Calculated properties

Q: What does GGA-PBEsol give for Ge-III (+3.38% shear strain between [110] and [001]) (remark: doubtful)?
A: The mean electronic dielectric constant ε_∞ is 37.81 and the long-wavelength refractive index n_∞ averaged over polarisation directions is 6.149.
Experiment gives unstrained Ge (Fd-3m) a refractive index of 4 (rounded). Experiment gives unstrained Ge (cubic, Fd-3m) an electronic permittivity of 16.

Q: What does GGA-PBEsol give for CsYSnCl6 in P312 (-0.75% biaxial strain in the (0001) plane)?
A: The mean electronic dielectric constant ε_∞ is 2.932, the long-wavelength refractive index n_∞ averaged over polarisation directions is 1.712 and the birefringence n_∥ − n_⊥ relative to the optic axis is -0.170.

Q: What does GGA-PBEsol give for Zn3CaBa2O3S3 in R3, #146?
A: The mean electronic dielectric constant ε_∞ is 5.175, the long-wavelength refractive index n_∞ averaged over polarisation directions is 2.275 and the birefringence n_∥ − n_⊥ relative to the optic axis is -0.246.

Task: estimate the r²SCAN result for ordered Ba0.75Sr0.25C2 in C2, #5.
Answer: mean electronic dielectric constant ε_∞ 3.385 and long-wavelength refractive index n_∞ averaged over polarisation directions 1.840

Q: What does GGA-PBEsol give for MgK2GeTe4 in I-42m, #121 (remark: doubtful)?
A: The mean electronic dielectric constant ε_∞ is 7.629 and the long-wavelength refractive index n_∞ averaged over polarisation directions is 2.762.

Q: What does GGA-PBEsol give for ordered Mg0.5Hg0.5S in Pmc2_1, #26 (remark: doubtful)?
A: The mean electronic dielectric constant ε_∞ is 6.204 and the long-wavelength refractive index n_∞ averaged over polarisation directions is 2.491.

Task: estimate the r²SCAN result for InTlSeCl6 in I-4, #82.
Answer: mean electronic dielectric constant ε_∞ 4.510 and long-wavelength refractive index n_∞ averaged over polarisation directions 2.124

Task: estimate the DFT-LDA result for Na2CsSbSe4 in I-42m, #121.
Answer: mean electronic dielectric constant ε_∞ 4.646 and long-wavelength refractive index n_∞ averaged over polarisation directions 2.155

Q: What does r²SCAN+D3(BJ) give for NbLuS2O2 in C2, #5 (remark: doubtful)?
A: The mean electronic dielectric constant ε_∞ is 8.029 and the long-wavelength refractive index n_∞ averaged over polarisation directions is 2.834.

Task: estimate the GGA-PBEsol result for Na2ZnGeSe4 in Pc.
Answer: mean electronic dielectric constant ε_∞ 6.118 and long-wavelength refractive index n_∞ averaged over polarisation directions 2.474

Task: estimate the GGA-PBEsol result for ordered K0.5Rb0.5GaTe2 in I422, #97 (remark: doubtful).
Answer: mean electronic dielectric constant ε_∞ 7.825 and long-wavelength refractive index n_∞ averaged over polarisation directions 2.797

Task: estimate the GGA-PBEsol result for CdPb4STe4 in R3m, #160 (remark: doubtful).
Answer: mean electronic dielectric constant ε_∞ 25.91 and long-wavelength refractive index n_∞ averaged over polarisation directions 5.090

Q: What does r²SCAN give for ordered Ca2SiSe3.5S0.5 in Pm, #6?
A: The mean electronic dielectric constant ε_∞ is 5.364 and the long-wavelength refractive index n_∞ averaged over polarisation directions is 2.316.

Q: What does HLE16 give for HfCd3Mg3O8 in C2/m, #12?
A: The mean electronic dielectric constant ε_∞ is 3.465 and the long-wavelength refractive index n_∞ averaged over polarisation directions is 1.861.

Task: estimate the GGA-PBEsol result for Cd5Mg2Te7 in Imm2, #44 (remark: doubtful).
Answer: mean electronic dielectric constant ε_∞ 7.688 and long-wavelength refractive index n_∞ averaged over polarisation directions 2.773

Task: estimate the GGA-PBEsol result for TlCs4I3Cl2 in P1, #1.
Answer: mean electronic dielectric constant ε_∞ 3.057 and long-wavelength refractive index n_∞ averaged over polarisation directions 1.748

Task: estimate the r²SCAN result for PtK2S2 in Cmc2_1, #36.
Answer: mean electronic dielectric constant ε_∞ 4.848 and long-wavelength refractive index n_∞ averaged over polarisation directions 2.202

Task: estimate the r²SCAN result for Cs2PoI6 in I4/m, #87 (+1.5% biaxial strain in the (001) plane).
Answer: mean electronic dielectric constant ε_∞ 4.408, long-wavelength refractive index n_∞ averaged over polarisation directions 2.100 and birefringence n_∥ − n_⊥ relative to the optic axis 0.009

Q: What does GGA-PBEsol give for ordered Cd0.5Zn0.5S in P3m1, #156 (+2% biaxial strain in the (0001) plane, other dimensions held) (remark: doubtful)?
A: The mean electronic dielectric constant ε_∞ is 6.247 and the long-wavelength refractive index n_∞ averaged over polarisation directions is 2.499.

Task: estimate the GGA-PBEsol result for Al6As5N in P31m, #157 (remark: doubtful).
Answer: mean electronic dielectric constant ε_∞ 9.773 and long-wavelength refractive index n_∞ averaged over polarisation directions 3.126

Q: What does r²SCAN+D3(BJ) give for ordered Cs0.5Rb0.5MgSb in P4mm, #99?
A: The mean electronic dielectric constant ε_∞ is 6.632 and the long-wavelength refractive index n_∞ averaged over polarisation directions is 2.575.

Task: estimate the r²SCAN result for ordered Cs0.5Rb0.5LiTe in P4mm, #99.
Answer: mean electronic dielectric constant ε_∞ 4.164, long-wavelength refractive index n_∞ averaged over polarisation directions 2.041 and birefringence n_∥ − n_⊥ relative to the optic axis -0.081

Task: estimate the r²SCAN+D3(BJ)-ATM result for Ga3AlP2As2 in P3m1 (+2.4% uniaxial strain along [1-100], other dimensions held) (remark: doubtful).
Answer: mean electronic dielectric constant ε_∞ 9.650 and long-wavelength refractive index n_∞ averaged over polarisation directions 3.106

Q: What does GGA-PBEsol give for Pb2ScNaO6 in R3, #146 (+0.5% biaxial strain in the (10-10) plane) (remark: doubtful)?
A: The mean electronic dielectric constant ε_∞ is 6.415 and the long-wavelength refractive index n_∞ averaged over polarisation directions is 2.533.